Calculated properties

MgZn<sub>2</sub>As<sub>2</sub> (space group P-3m1) by HSE06 -> computed smallest direct gap 1.495 eV, hole mass (harmonic mean over directions) 0.200 m_e, shear modulus (Hill average) 34.62 GPa, Young's modulus (Hill average) 88.64 GPa, elastic constant C11 132.8 GPa, elastic constant C12 48.33 GPa